Simulation summary

When the reaction Ru(EtCp)2(g) + 5 H2(g) → Ru(s) + 7 C2H4(g) is calculated with ωB97M-V with measured sublimation enthalpies (remark: this method missed its lab check), the ΔH<sub>r</sub> at 298 K is 2.38 eV.
When the reaction 3 MoI4(g) + 1/2 Si2Cl6(g) + 3/2 H2(g) → Mo3Si(s) + 6 I2(g) + 3 HCl(g) is calculated with ωB97M-V with measured sublimation enthalpies and rev-vdW-DF2's formation energy of the solid (remark: this method missed its lab check), the ΔH<sub>r</sub> at 298 K is 1.00 eV.